Calculated properties

We ran r2SCAN+rVV10 on an unsupported (110) nanosheet comprising 4 cationic layers of m-Hf0.5Zr0.5O2 (P21/c) (Hf and Zr in alternate planes, bare) (remark: not checked against measurements) and found that its layer-averaged bond length for cation layer 1 (layer 1 outermost, both faces averaged) is 2.071 angstrom and its layer-averaged bond length for cation layer 2 (layer 1 outermost, both faces averaged) is 2.118 angstrom.
When the 3-cation-layer free-standing R3 HfO2(111) slab (indexed on a 5.1 × 5.1 × 5.1 Å cell, bare, faces named by its polarization as cut) is calculated with r2SCAN+rVV10 (remark: not checked against measurements; the film left that phase as it relaxed, and what it became depends on the search), the mean metal–ligand bond distance ⟨d⟩ in metal layer 1 numbered from the positive polar face is 2.165 angstrom, the mean metal–ligand bond distance ⟨d⟩ in metal layer 2 numbered from the positive polar face is 2.159 angstrom and the mean metal–ligand bond distance ⟨d⟩ in metal layer 3 numbered from the positive polar face is 2.165 angstrom.
We ran r2SCAN+rVV10 on an unsupported 6-cation-layer (111) slab cleaved from ferroelectric o-ZrO2 (Pca21) (polar axis c, 1×2 cell, with 2 × (OH⁻ added on the positive face and H⁺ added on the negative face) per 92 Å² cell) (remark: not checked against measurements) and found that its mean metal–ligand bond distance ⟨d⟩ in metal layer 1 numbered from the positive polar face is 2.152 angstrom, its mean metal–ligand bond distance ⟨d⟩ in metal layer 2 numbered from the positive polar face is 2.148 angstrom, its mean metal–ligand bond distance ⟨d⟩ in metal layer 3 numbered from the positive polar face is 2.149 angstrom, its mean metal–ligand bond distance ⟨d⟩ in metal layer 4 numbered from the positive polar face is 2.148 angstrom, its mean metal–ligand bond distance ⟨d⟩ in metal layer 5 numbered from the positive polar face is 2.147 angstrom and its mean metal–ligand bond distance ⟨d⟩ in metal layer 6 numbered from the positive polar face is 2.125 angstrom.
When a wurtzite ZnO (0001) slab model (space group P63mc, 4 cation layers, no substrate) (2×2 cell, with 2 × (OH⁻ added on the positive face and H⁺ added on the negative face) per 36 Å² cell) is calculated with r2SCAN+rVV10 (remark: not checked against measurements), the mean metal–ligand bond distance ⟨d⟩ in metal layer 1 numbered from the positive polar face is 2.030 angstrom, the mean metal–ligand bond distance ⟨d⟩ in metal layer 2 numbered from the positive polar face is 1.974 angstrom, the mean metal–ligand bond distance ⟨d⟩ in metal layer 3 numbered from the positive polar face is 1.972 angstrom and the mean metal–ligand bond distance ⟨d⟩ in metal layer 4 numbered from the positive polar face is 1.956 angstrom.
We ran r2SCAN+rVV10 on an unsupported ultrathin film of alpha-phase Al2O3 (corundum, R-3c) consisting of 5 cation layers parallel to (01-12) (indexed on a 4.8 × 4.8 × 13.0 Å cell, bare) (remark: not checked against measurements) and found that its mean bond length in cation plane 1 from the higher-E_vac surface is 1.785 angstrom, its mean bond length in cation plane 2 from the higher-E_vac surface is 1.891 angstrom, its mean bond length in cation plane 3 from the higher-E_vac surface is 1.890 angstrom, its mean bond length in cation plane 4 from the higher-E_vac surface is 1.913 angstrom and its mean bond length in cation plane 5 from the higher-E_vac surface is 1.853 angstrom.
We ran r2SCAN+rVV10 on a free-standing (110) film of 10 cation layers cut from rock salt (Fm-3m) MgO (2×2 cell, with 5 H2O taken up on each face per 50 Å² cell) (remark: not checked against measurements) and found that its layer-averaged bond length for cation layer 1 (layer 1 outermost, both faces averaged) is 2.063 angstrom, its layer-averaged bond length for cation layer 2 (layer 1 outermost, both faces averaged) is 2.066 angstrom, its layer-averaged bond length for cation layer 3 (layer 1 outermost, both faces averaged) is 2.092 angstrom, its layer-averaged bond length for cation layer 4 (layer 1 outermost, both faces averaged) is 2.094 angstrom and its layer-averaged bond length for cation layer 5 (layer 1 outermost, both faces averaged) is 2.094 angstrom.
We ran r2SCAN+rVV10 on a freestanding (111)-oriented brookite (Pbca) TiO2 film 4 cation layers thick (indexed on a 9.2 × 5.4 × 5.1 Å cell, bare) (remark: not checked against measurements) and found that its layer-averaged bond length for cation layer 1 (layer 1 outermost, both faces averaged) is 1.899 angstrom and its layer-averaged bond length for cation layer 2 (layer 1 outermost, both faces averaged) is 1.940 angstrom.
We ran r2SCAN+rVV10 on a free-standing (11-20) film of 2 cation layers cut from α (corundum, R-3c) Ga2O3 (indexed on a 5.0 × 5.0 × 13.4 Å cell, bare) (remark: not checked against measurements; it may have no barrier to the lower form; only metastable) and found that its layer-averaged bond length for cation layer 1 (layer 1 outermost, both faces averaged) is 1.942 angstrom.